Within LAK on r2SCAN geometries, a Zn atom (with a share of the trapped electrons; neighbours O at 1.99, 2.03 and 2.13 Å; nearest metal Zn at 2.67 Å; 1.44 Å from the defect) at an O vacancy (charge 0; the missing O was bonded to 4 Zn; nearest metals Zn at 1.4 Å, Zn at 1.6 Å, Zn at 1.7 Å, Zn at 2.3 Å and Zn at 3.1 Å) in amorphous In-Zn oxide (In:Zn = 1:2) (remark: such values missed their lab check; a learned potential made the glass; the sign means little, as η is near 1) is found to have a QCC C_Q for Zn-67 of 10.9 MHz and an electric-field-gradient (EFG) asymmetry η of 0.91.
Within r²SCAN, silver hopping between interstitial positions in rutile SnO$_{2}$ (path: the lowest for long-range travel along one line, charge +1) (remark: not checked against measurements) is found to have a migration energy ΔE$_{m}$ of 0.12 eV, a migration volume ΔV$_{m}$ = ∂E$_{m}$/∂P of 1.3 Å^3, a strain derivative of the migration barrier for biaxial strain in the (001) plane (tensile positive) of -29 meV/%, a lower limit over orientations of the slope of hopping barrier versus tensile strain, uniaxial loading along [100] of -14 meV/% and a maximum strain derivative of the migration barrier over orientations, uniaxial stress along [100] (tensile strain positive) of 3 meV/%.
Within transition-state theory on r2SCAN+rVV10, the reaction Hf-O + NH3 → Hf-NH2 + H-O of one molecule with one Hf-O bond in a-Hf$_{2}$Si$_{2}$O$_{5}$N$_{2}$ (at one 2.24 Å bond chosen for a low-lying TS, where the attacked Hf has 6 O neighbors and the leaving O has 1 Si and 2 Hf, at 98° and 142° to the bond) (remark: not checked against measurements; a learned potential made the glass; other bonds change too; includes the molecule's move from another atom, where it may react more easily; no tunnelling or back reaction) is found to have a log10(A/s⁻¹) at 25 °C (ZPE term included in A) of 14.9, a log10(A/s⁻¹) at 400 °C (ZPE term included in A) of 13.8 and a log10(A/s⁻¹) at 900 °C (ZPE term included in A) of 13.5.
[Ge(OH)$_{6}$]²⁻ + C$_{6}$H$_{5}$NO$_{2}$ ⇌ [Ge(C$_{6}$H$_{4}$NO$_{2}$)(OH)$_{5}$]²⁻ + H$_{2}$O in water (ligand, in any protonation state: picolinate) was studied in r2SCAN-D4/SMD//B3LYP-D4 with no outer waters (remark: not checked against measurements, and ωB97M-V/SMD's mean absolute error on binding constants is 9.3 log units), where its logarithm of the equilibrium constant (log_10 K) at 25 °C equals 5.6.
Ti on Au's site in Au (space group Fm-3m) was studied in r²SCAN, where its q$_{Bader}$(Ti) equals 1.63 e, its magnetic moment on the Ti atom equals 0.82 Bohr magnetons, its trace of the relaxation volume tensor equals -0.8 Å^3 and its minimum Ti-Au distance equals 2.86 angstrom.
Within HSE06 on r2SCAN geometries, an O atom (bonded to 1 Ga and 3 Zn; to 4 Zn without the defect; 3.80 Å from the defect) at interstitial H (charge -1; as a hydroxyl; nearest metals Ga at 2.4 Å, Ga at 2.6 Å, Zn at 2.6 Å, Zn at 2.8 Å and Zn at 3.0 Å) in a-Ga-Zn-O (cation ratio Ga:Zn = 1:2) (remark: such values missed their lab check; a learned potential made the glass; metals trap two of the electrons, and in HSE06 such forms are almost never as stable as charge +1) is found to have a ¹⁷O C_Q of -1.79 MHz.
Within r²SCAN, a Ga atom (bonded to 4 O; to 5 O without the defect; 3.87 Å from the defect) at an O vacancy holding one H (charge -1; as H on metal; the missing O was bonded to 3 Ga; nearest metals Ga at 1.9 Å, Ga at 2.0 Å, Ga at 2.5 Å, Ga at 2.9 Å and Zn at 3.0 Å) in a-Ga-Zn-O (cation ratio Ga:Zn = 5:1) (remark: such values missed their lab check; a learned potential made the glass; metals trap two of the electrons; includes a lasting rearrangement of the glass) is found to have a ⁷¹Ga quadrupole coupling C_Q (eQV_zz/h) of 22.6 MHz and an electric-field-gradient (EFG) asymmetry η of 0.60.
the gas-phase dissociative ionization e⁻ + Cu(nacnac)(C2H4) → Cu(nacnac)⁺ + C2H4 + 2 e⁻ (nacnac: N,N'-dimethyl-2,4-pentanediiminato) was studied in r2SCAN-D4//ωB97X-D3(BJ) (remark: not checked against measurements), where its thermochemical threshold E$_{th}$(0 K) equals 8.36 eV.
the reaction ZrBr* + H* → Zr* + HBr* on Si-terminated ZrSi2(021) (axes c < a < b) was studied in optB88-vdW//rev-vdW-DF2 (remark: this method puts whole depositions too far uphill), where its reaction energy relative to isolated adsorbed species, without coadsorbate interactions equals 2.66 eV.
Within binary-encounter-Bethe (BEB) theory on G0W0 levels//ωB97X-D3(BJ), gaseous Ru(CO)4(NMe3) (name: tetracarbonyl(trimethylamine)ruthenium) (remark: not checked against measurements) is found to have a total cross section for ionization by electron impact at 8 eV of 0.134 Å², a total cross section for ionization by electron impact at 10 eV of 0.989 Å², a total cross section for ionization by electron impact at 12 eV of 2.12 Å², a total cross section for ionization by electron impact at 15 eV of 3.97 Å², a total cross section for ionization by electron impact at 20 eV of 9.78 Å² and a total cross section for ionization by electron impact at 30 eV of 19.0 Å².
Within a collision-limit estimate on ωB97M(2)//PBE0-D3(BJ), the gas-phase reaction Cu(iPr-amd)2 → Cu(iPr-amd) + iPr-amd (iPr-amd: N,N'-diisopropylacetamidinato) (remark: not checked against measurements) is found to have a log10 of the upper-bound first-order rate constant (s⁻¹) in the high-pressure limit at 300 °C of -2.0 and a log10 of the upper-bound first-order rate constant (s⁻¹) in the high-pressure limit at 400 °C of 1.4.
gaseous AcOnBu (name: butyl acetate) was studied in CCSD(T)//ωB97X-D3(BJ) (remark: not checked against measurements; the ion is at best metastable), where its adiabatic electron affinity (anion is a weakly bound complex of fragments) equals -0.19 eV and its VDE (anion optimizes to a loose complex of fragments) equals 4.02 eV.